CaGaO(BO3) in Ccc2 by r2SCAN with HSE06 band edges (remark: only lower bounds) -> p type limit above valence band 1.23 eV, n type limit below conduction band 0.41 eV